DFT results

InZr<sub>2</sub>Te<sub>4</sub> (space group P-3m1, trigonal); r2SCAN+rVV10; shear modulus of elasticity: 20 GPa; Young's modulus E: 50 GPa
Gd<sub>8</sub>Al<sub>7</sub>MoO<sub>24</sub> (space group P-1, triclinic); r2SCAN; cell volume per atom: 10.7 Å^3/atom
Mg<sub>2</sub>HgCdS<sub>4</sub> (space group P-4m2, tetragonal); DD-r2SCANH with spin-orbit coupling; smallest vertical gap relative to the band gap E<sub>g</sub>, both from DD-r2SCANH: 0.00 eV
Li4MgSb2 (space group R3m); r2SCAN+rVV10; net spin moment: 0.00 μB per atom
(111) PbZrF<sub>6</sub> surface (space group Cmme, orthorhombic); r2SCAN; surface energy σ: 0.40 J/m2
SrPb<sub>15</sub>Tm<sub>8</sub>Sb<sub>8</sub>O<sub>48</sub> (space group P1, triclinic), no spin; r2SCANh; D<sub>calc</sub>: 9.32 g/cc
(21-32) SrAl<sub>5</sub> surface (space group P6/mmm, hexagonal); r2SCAN+rVV10; E<sub>vac</sub> − E<sub>F</sub>: 3.72 eV
(100) Ti<sub>5</sub>VC<sub>4</sub> surface (space group C2/m, monoclinic); r2SCAN; E<sub>vac</sub> − E<sub>F</sub>: 3.49 eV
Mg<sub>15</sub>HgGa<sub>8</sub>P<sub>8</sub>N<sub>32</sub> (space group P1, triclinic); r2SCANh; calculated E<sub>gap</sub> with SO coupling: 3.60 eV; D<sub>calc</sub>: 4.29 g/cc; decomposition energy (negative if stable): 64 meV/atom
(0001) Sr<sub>2</sub>RhZn surface (space group R3m, rhombohedral); r2SCAN; energy of oxygen adsorption with the regularized-restored SCAN (r²SCAN) functional: -1.82 eV; energy of adsorption of CO (r²SCAN meta-GGA): -1.38 eV; ΔE(O*) − ΔE(CO*) computed with r2SCAN: -0.434 eV
In<sub>9</sub>Sb<sub>8</sub>N (space group P1, triclinic); r2SCAN; shear modulus of elasticity: 23 GPa; Young's modulus E: 59 GPa
Ti6In2O (space group C2/m), (401) surface; r2SCAN; surface energy σ: 1.63 J/m2
(210) Mg<sub>3</sub>HgSe<sub>4</sub> surface (space group P-43m, cubic); r2SCAN+rVV10; surface energy σ: 0.74 J/m2
InGa<sub>3</sub>Se<sub>4</sub> (space group P6<sub>3</sub>mc, hexagonal); HSE06; calculated band gap E<sub>g</sub>: 1.55 eV
InTe3 (space group P1); HSE06; calculated direct gap E<sub>g</sub>^dir: 1.18 eV; calculated E<sub>gap</sub> with SO coupling: 1.00 eV
LaRuGe (space group P4/nmm, tetragonal); r2SCAN+rVV10; calculated band gap E<sub>g</sub>: 0.00 eV
Hf<sub>4</sub>C<sub>2</sub>N (space group C2/m, monoclinic); r2SCAN; net spin moment: 0.00 μB per atom
stibioclaudetite (SbAsO<sub>3</sub>); r2SCAN; ε<sub>inf</sub>: 4.30
Ba<sub>7</sub>CaBi<sub>16</sub>O<sub>48</sub> (space group P-31m, trigonal); r2SCAN; D<sub>calc</sub>: 6.86 g/cc; decomposition energy (negative if stable): 12 meV/atom; E<sub>coh</sub>: 4.08 eV/atom
(110) Ag<sub>2</sub>Al<sub>2</sub>Te<sub>3</sub>Se surface (space group C2, monoclinic); HSE06, as a correction to r2SCAN+rVV10; ionization energy I from DFT-HSE06: 5.78 eV; HSE06 electron affinity of the most stable surface: 3.71 eV
(110) B2 ScZn surface (space group Pm-3m, cubic); r2SCAN; surface energy σ: 1.45 J/m2
half-Heusler ZrPdSn; DD-r2SCANH with spin-orbit coupling; smallest vertical gap relative to the band gap E<sub>g</sub>, both from DD-r2SCANH: 0.69 eV
Ca<sub>4</sub>AuZn<sub>3</sub> (space group P4/mmm, tetragonal); r2SCAN; net spin moment: 0.00 μB per atom
Sc8Ti9RhB36 (space group R-3m); PBEsol; calculated band gap E<sub>g</sub>: 0.00 eV